We ran r²SCAN+rVV10 on the reaction Si-O-H* + SiCl4 → Si-O-SiCl3* + HCl (next cycle's ligand exchange; following O-H* + SiCl4 → O-SiCl3* + HCl and then O-SiCl3* + H2O → O-SiCl2(OH)* + HCl and then O-SiCl2(OH)* + H2O → O-SiCl(OH)2* + HCl and then O-SiCl(OH)2* + H2O → O-Si(OH)3* + HCl; the grafted Si is bonded to one O of the surface) on α-cristobalite SiO2(101) with 4.9 single silanols per nm² (1.63 nm² cell) and found that its highest occupied level of the slab (before the step, relative to vacuum) is -7.95 eV, its lowest unoccupied level of the slab (before the step, relative to vacuum) is -1.39 eV and its change in the cell's outward dipole (at the transition state, from the surface before the step) is -0.87 e Å.